DFT results

With transition-state theory on r2SCAN+rVV10, we obtain for the etch step (*O)SiF3 + SF4(g) → *OSF3 + SiF4(g) (SF4 breaking the last Si-O back bond; once the site has reacted with 1 HF) on geminal-silanol-terminated α-quartz SiO2(0001) (9.7 OH nm⁻²) (1.44 nm² cell) (remark: this method missed its lab check on barriers; the saddle may be that of another motion) a log₁₀[r(1 Torr, 25 °C)/s⁻¹] for reaction from the gas phase (r per free site) of -19.3, a log₁₀[r(1 Torr, 250 °C)/s⁻¹] for reaction from the gas phase (r per free site) of -10.8, a log₁₀[r(1 Torr, 600 °C)/s⁻¹] for reaction from the gas phase (r per free site) of -6.0, a log10 of the barrier-crossing rate constant in s⁻¹, from an intermediate, at 25 °C of -12.4, a log10 of the barrier-crossing rate constant in s⁻¹, from an intermediate, at 250 °C of -1.3 and a log10 of the barrier-crossing rate constant in s⁻¹, from an intermediate, at 600 °C of 4.6.